Formula; Space group; Case; Method; Remark; top zone-centre optical mode [1/cm]
PbFCl-type SrFCl; -; -; DFT-PBE; without LO-TO splitting; 296
LuYO₃; P3m1; fixed LaLuO₃ cell; SevenNet-0 (machine-learned potential); without LO-TO splitting; 487
HgCdSTe; P3m1; +2% biaxial strain parallel to (0001); DFT-PBEsol; without LO-TO splitting; 253
PdRuFe₂; P4/mmm; -; MACE-MPA-0 (machine-learned potential); "not the ground state; without LO-TO splitting"; 208